formula, case, method, remark, result
"SiOCH, modeled as methylated amorphous SiO2 with 2.8 Si-CH3 and 1.4 OH per nm²", "reaction O-H* + TiBr4 → O-TiBr3* + HBr, 10 Pa gas pressure, 1.45 nm² cell", transition-state theory on optB88-vdW//r²SCAN+rVV10, r2SCAN+rVV10 missed its lab check on sticking probabilities; one patch of a glass that a learned potential made; the slab may have a lower form, "activation energy of the reaction from the adsorbed state, from the local Arrhenius slope at 250 °C 0.34 eV; log10[k(250 °C)/s⁻¹] for the adsorbed precursor state reacting 9.6; log10 of the backward rate constant (s⁻¹) at 250 °C 6.5; lg of the reactive collision probability at the surface at 250 °C -2.7"
amorphous Si3N4 with 4.3 NH2 and 4.3 NH per nm², "reaction [C11H19O2]* + Mo(CO)6 → [C11H19O2]Mo(CO)5* + CO at a full inhibitor layer of 2,2,6,6-tetramethyl-3,5-heptanedione (enol) (bound by Hthd + NH2* → C11H19O2* + NH3; 1.7 per nm²), 1.16 nm² cell, gas at 10 Pa", transition-state theory on r²SCAN+rVV10, not checked against measurements; its edge-sharing tetrahedra may be unusually reactive; one patch of a glass that a learned potential made; the slab has a lower form; with estimated vibrations, "activation energy of the reaction from the adsorbed state, from the local Arrhenius slope at 250 °C 1.98 eV; log10 of the pre-exponential factor for the reaction from the adsorbed state in s⁻¹ at 250 °C 12.2; log10[k(250 °C)/s⁻¹] for the adsorbed precursor state reacting -6.9; log10 of the backward rate constant (s⁻¹) at 250 °C 8.8; lg of the reactive collision probability at the surface at 250 °C -20.3"
non-crystalline Al2O3 with an areal fluorine density of 7.2 atoms nm⁻², "reaction F* + HfCl4 → Cl* + HfFCl3, 10 Pa gas pressure, 1.11 nm² cell", transition-state theory on optB88-vdW//r²SCAN+rVV10, r2SCAN+rVV10 missed its lab check on sticking probabilities; a higher saddle may lie on the way; a lower path may exist; includes a rearrangement of the surface; one patch of a glass that a learned potential made; other bonds change too; the saddle may be that of another motion; the slab has a lower form; with estimated vibrations, "activation energy of the reaction from the adsorbed state, from the local Arrhenius slope at 250 °C 0.75 eV; log10[k(250 °C)/s⁻¹] for the adsorbed precursor state reacting 5.7"
bare W(110), "reaction Hf(MeCp)2Me(OMe) → C14H19HfO* + H* (by C-H scission; Hf(MeCp)2Me(OMe) = methoxo(methyl)bis(methylcyclopentadienyl)hafnium) at a full inhibitor layer of acetic acid (bound by AcOH → C2H3O2* + ½ H2; 7.4 per nm²), less one molecule per cell,, 1.48 nm² cell, gas at 10 Pa", transition-state theory on rev-vdW-DF2//r²SCAN+rVV10, not checked against measurements; an unconfirmed saddle; with estimated vibrations, "activation energy of the reaction from the adsorbed state, from the local Arrhenius slope at 250 °C 2.27 eV; log10[k(250 °C)/s⁻¹] for the adsorbed precursor state reacting -11.2; lg of the reactive collision probability at the surface at 250 °C -26.7"
"disordered RuO2 layer on Ru(0001), with 3.8 OH per nm² (a model of ruthenium's native oxide)", "reaction WF6 → WF5* + F* (with further changes of bonds), 10 Pa gas pressure, 1.57 nm² cell", transition-state theory on r²SCAN+rVV10, this method missed its lab check on sticking probabilities; includes a rearrangement of the surface; one patch of a glass that a learned potential made, "activation energy of the reaction from the adsorbed state, from the local Arrhenius slope at 250 °C 0.70 eV; log10 of the pre-exponential factor for the reaction from the adsorbed state in s⁻¹ at 250 °C 13.3; log10[k(250 °C)/s⁻¹] for the adsorbed precursor state reacting 6.6; lg(rf / s⁻¹) per site, reverse reaction excluded, T = 250 °C 4.1"
clean Mo(110), "reaction [C4H4N]* + Mo(CO)6 → [C4H4N]Mo(CO)5* + CO at a full inhibitor layer of pyrrole (bound by pyrrole → C4H4N* + ½ H2; 4.6 per nm²), 10 Pa gas pressure, 1.54 nm² cell", transition-state theory on r²SCAN+rVV10, not checked against measurements; with estimated vibrations, "activation energy of the reaction from the adsorbed state, from the local Arrhenius slope at 250 °C 0.86 eV; log10 of the pre-exponential factor for the reaction from the adsorbed state in s⁻¹ at 250 °C 9.0; log10[k(250 °C)/s⁻¹] for the adsorbed precursor state reacting 0.7; log10 of the backward rate constant (s⁻¹) at 250 °C 7.5; lg of the reactive collision probability at the surface at 250 °C -11.1"
OH-terminated amorphous TiO2 (4.1 OH nm⁻²), "reaction O-H* + MoCl5 → O-MoCl4* + HCl at a full inhibitor layer of acetylacetone (enol) (bound by Hacac + OH* → C5H7O2* + H2O; 2.0 per nm²), less one molecule per cell,, 10 Pa gas pressure, 1.46 nm² cell", transition-state theory on r²SCAN+rVV10, not checked against measurements; one patch of a glass that a learned potential made; with estimated vibrations, "activation energy of the reaction from the adsorbed state, from the local Arrhenius slope at 400 °C 0.21 eV; log10 of the pre-exponential factor for the reaction from the adsorbed state in s⁻¹ at 400 °C 13.2; log10[k(400 °C)/s⁻¹] for the adsorbed precursor state reacting 11.6; log10 of the backward rate constant (s⁻¹) at 400 °C 12.3; lg of the reactive collision probability at the surface at 400 °C 0.0"
amorphous Ta2O5 with 4.7 OH per nm², "reaction [C6H6N]* + Ru(tmm)(CO)3 → [C6H6N]Ru(tmm)(CO)2* + CO (Ru(tmm)(CO)3 = tricarbonyl(trimethylenemethane)ruthenium) at a full inhibitor layer of aniline (bound by aniline + OH* → C6H6N* + H2O; 3.9 per nm²), 1.27 nm² cell, gas at 10 Pa", transition-state theory on optB88-vdW//r²SCAN+rVV10, not checked against measurements; one patch of a glass that a learned potential made; the slab has a lower form; with estimated vibrations, "activation energy of the reaction from the adsorbed state, from the local Arrhenius slope at 250 °C 2.41 eV; log10[k(250 °C)/s⁻¹] for the adsorbed precursor state reacting -10.5; lg of the reactive collision probability at the surface at 250 °C -22.1"
"amorphous Si2N2O with 1.7 NH2, 3.4 OH and 3.4 NH per nm²", "reaction O-H* + SnCl4 → O-SnCl3* + HCl, 1.18 nm² cell, gas at 10 Pa", transition-state theory on ωB97M-V//r²SCAN+rVV10, r2SCAN+rVV10 missed its lab check on sticking probabilities; its edge-sharing tetrahedra may be unusually reactive; one patch of a glass that a learned potential made; the slab has a lower form; with estimated vibrations, "activation energy of the reaction from the adsorbed state, from the local Arrhenius slope at 250 °C 0.94 eV; log10[k(250 °C)/s⁻¹] for the adsorbed precursor state reacting 3.5; log10 of the backward rate constant (s⁻¹) at 250 °C 11.3; lg of the reactive collision probability at the surface at 250 °C -3.5"
"TiN(111) ending in a complete oxygen layer at the would-be nitrogen sites, with every third O atom bonded to H", "reaction O-H* + WF6 → O-WF5* + HF, 10 Pa gas pressure, 0.93 nm² cell", transition-state theory on rev-vdW-DF2//r²SCAN+rVV10, this method missed its lab check on sticking probabilities; crowded by its periodic images; the adsorbed molecule is an ion, "activation energy of the reaction from the adsorbed state, from the local Arrhenius slope at 250 °C 0.77 eV; log10[k(250 °C)/s⁻¹] for the adsorbed precursor state reacting 4.2"
(2×1)-reconstructed Si0.5Ge0.5(100) with each dimer atom capped by one H, "reaction PH3 → PH2* + H* (opening one of the surface's Si-Ge bonds), 10 Pa gas pressure, 1.22 nm² cell", transition-state theory on rev-vdW-DF2//r²SCAN+rVV10, this method missed its lab check on sticking probabilities; one random arrangement of the alloy, "activation energy of the reaction from the adsorbed state, from the local Arrhenius slope at 250 °C 1.48 eV; log10[k(250 °C)/s⁻¹] for the adsorbed precursor state reacting -3.2; log10 of the backward rate constant (s⁻¹) at 250 °C -2.3; lg(rf / s⁻¹) per site, reverse reaction excluded, T = 250 °C -11.8"
"Cu2O(100) surface bearing 5.6 bridging OH groups per nm², representing the native oxide of copper", "reaction Ru(C6H6)(chd) → C12H13Ru* + H* (by C-H scission, and then H2O leaves to the gas, taking the surface's OH with it; Ru(C6H6)(chd) = (benzene)(1,3-cyclohexadiene)ruthenium), 10 Pa gas pressure, 1.43 nm² cell", transition-state theory on HSE06-D3(BJ)//r²SCAN+rVV10, r2SCAN+rVV10 missed its lab check on sticking probabilities; a lower path may exist, "activation energy of the reaction from the adsorbed state, from the local Arrhenius slope at 250 °C 1.56 eV; log10[k(250 °C)/s⁻¹] for the adsorbed precursor state reacting -1.8; log10 of the backward rate constant (s⁻¹) at 250 °C -0.9; lg of the reactive collision probability at the surface at 250 °C -10.0"